Calculated properties

- hexagonal ZnTe (11-20) surface in #181: r2SCAN+rVV10 specific surface energy 0.5 J m⁻² [experiment: ZnTe (F-43m): surface energy = 0.56 J/m² ((110) face, fracture energy, fracture experiments)]
- trigonal B2SeS in #164, temperature: 300: Boltzmann equation in r2SCAN+D4 BTE-calculated mean phonon thermal conductivity κph at 300 K using the r²SCAN functional 86.11 W m-1 K-1, mode-averaged phonon linewidth normalized by frequency at 300 K in r2SCAN with van der Waals corrections 0.2 %, relative coherence contribution to the lattice thermal conductivity at 300 K (BTE, r2SCAN) 0.00 %
- hexagonal MoAs in #187: r²SCAN E_f -0.3 eV/atom
- orthorhombic NiAlBO4 in #62: r2SCAN+U mean atomic volume 9 Å^3/atom
- MgZnO2 in R-3m, temperature: 300: Boltzmann equation in PET-MAD, on a structure that the potential relaxed and DFT didn't relative coherence contribution to the lattice thermal conductivity at 300 K (BTE, machine-learned potential) 4.04 %, MLIP-BTE ratio of four-phonon to total scattering for heat-conducting modes at T = 300 K 7.8 %, phonon mean free path at which the normalized cumulative κL reaches 0.5 (BTE with an MLFF, T = 300 K) 18.3 nm, lattice thermal conductivity along the a axis at 300 K from the Boltzmann transport equation with a machine learning interatomic potential 12.54 W m-1 K-1, lattice thermal conductivity κb at 300 K from BTE calculations with an ML potential 12.54 W m-1 K-1, κL along c at 300 K (MLIP-BTE) 10.28 W m-1 K-1
- triclinic LiMoO2 in #2: r²SCAN lattice contribution to the thermal conductivity along a at 300 K (Boltzmann transport, r2SCAN functional) 9.51 W m-1 K-1, b-axis lattice thermal conductivity at 300 K from the Boltzmann transport equation with r2SCAN 8.13 W m-1 K-1, lattice thermal conductivity κL in the c direction at 300 K from the phonon BTE with the r2SCAN functional 4.22 W m-1 K-1, Λ at κ_cum/κL = 0.5 (r2SCAN phonon BTE, 300 K) 27.8 nm, isotopically pure average lattice thermal conductivity at 300 K (r2SCAN, BTE) 7.22 W m-1 K-1, proportion of heat-carrying phonon scattering due to four-phonon interactions in an r2SCAN BTE calculation at 300 K 14.0 %
- cubic BaBi2Si3O9(TeO3) in #198: r²SCAN crystallographic density Dx 5.79 g/cc, decomposition energy ΔEd (compound minus competing phases) 37 meV per atom, cohesive energy 5.32 eV/atom
- hexagonal BaNiO3 in #185, temperature: 300: r2SCAN+U c-axis lattice thermal conductivity at 300 K from the Boltzmann transport equation with r2SCAN+U 39.52 W m-1 K-1
- hexagonal Mg2Ge3O8 in #186, temperature: 300: r²SCAN r2SCAN-BTE phonon thermal conductivity at 300 K, maximised over all directions 15.34 W m-1 K-1, isotopically pure average lattice thermal conductivity at 300 K (r2SCAN, BTE) 13.64 W m-1 K-1, proportion of heat-carrying phonon scattering due to four-phonon interactions in an r2SCAN BTE calculation at 300 K 2.0 %, Λ at κ_cum/κL = 0.5 (r2SCAN phonon BTE, 300 K) 60.1 nm, lattice contribution to the thermal conductivity along a at 300 K (Boltzmann transport, r2SCAN functional) 15.34 W m-1 K-1, b-axis lattice thermal conductivity at 300 K from the Boltzmann transport equation with r2SCAN 15.34 W m-1 K-1
- cubic CaPb3Te4 in #221: r2SCAN, of the electrons alone, at long wavelengths optical anisotropy Δn 0.000, refractive index n 4.240
- orthorhombic GeAsP in #55, temperature: 900, bands: hse06, carriers: holes, doping: 19: phonons at Γ and the response to a field (r2SCAN+rVV10) relative permittivity εr (static, AMSET input) 12.3, polar phonon effective energy ħω_eff 34 meV
- monoclinic ScAl7N8 in #6: r²SCAN (remark: without LO-TO splitting) highest Γ-point phonon frequency 835 cm^-1
- trigonal Na12Sr2Ca(CN2)9 (11-21) surface in #164: r²SCAN (remark: perhaps lowered by a distortion) specific surface energy 0.8 J m⁻²
- orthorhombic V3N in #36: r²SCAN mean atomic volume 11 Å^3/atom
- monoclinic Ag2CuF8 in #14: r²SCAN shear elastic modulus 15 GPa, Young's modulus E 39 GPa
- tetragonal Fe4CoAlSi4 in #99: r²SCAN (remark: the magnetic order is undecided) maximum on-site magnetic moment 0.64 μ_B, Js 0.05 T, abs(P(EF)) 40 %, energy of the lowest non-ferromagnetic order relative to the ferromagnetic state 0.0 meV per magnetic atom
- monoclinic Ba3Be4Si4B4O21 in #7: r²SCAN shear elastic modulus 86 GPa, Young's modulus E 207 GPa
- orthorhombic Sc4SeS5 in #47: G0W0 with spin-orbit coupling calculated band gap 2.4 eV
- tetragonal LuScH2O2 in #115: r²SCAN shear elastic modulus 85 GPa, Young's modulus E 214 GPa
- Rb20Ge5O4 in I222: r²SCAN E_f -0.6 eV/atom
- monoclinic Cu2CdSiSeS3 (001) surface in #8: r2SCAN+rVV10 specific surface energy 0.5 J m⁻²
- Na2Li2B2O5 in Cmcm: r²SCAN calculated band gap 5.1 eV
- tetragonal TiNbRu4Ga2 (001) surface in #123: GGA-PBEsol specific surface energy 2.8 J m⁻²
- monoclinic Be2Mn2Al3Rh5Se16 (001) surface in #10: r²SCAN (remark: may be polar) specific surface energy 0.8 J m⁻²
- orthorhombic Hf3C (001) surface in #71: r2SCAN+rVV10 specific surface energy 2.2 J m⁻²
- scheelite-type SrMoO4 in #88: r2SCAN+U calculated smallest valence-to-conduction band separation at the same k-point 4.20 eV
- tetragonal NaGaGeSe4 in #82: r2SCAN+rVV10 magnetic moment 0.0 μ_B/atom
- FeVO4 in C2/m: r2SCAN+U min ω_opt(Γ) -30 cm^-1
- tetragonal Rb2Zn2P2Cl (105) surface in #139: GGA-PBEsol specific surface energy 0.4 J m⁻²
- RbNa2PO4 in Pmn21: r²SCAN crystallographic density Dx 3.15 g/cc, cohesive energy 4.56 eV/atom
- tetragonal BeSeO4 in #82, temperature: 300: Boltzmann equation in r2SCAN+rVV10 direction-averaged lattice thermal conductivity κL at 300 K from dispersion-corrected r2SCAN 19.4 W m-1 K-1, smallest principal value of the lattice thermal conductivity tensor at 300 K from the Boltzmann transport equation with r²SCAN 17.27 W m-1 K-1, r2SCAN Boltzmann-transport lattice thermal conductivity anisotropy (highest/lowest direction) at 300 K 1.19, average frequency-normalised phonon linewidth at 300 K (Boltzmann transport, r2SCAN) 0.96 %, relative coherence contribution to the lattice thermal conductivity at 300 K (BTE, r2SCAN) 0.54 %
- monoclinic Ti2WC3 in #12: r²SCAN magnetic moment 0.0 μ_B/atom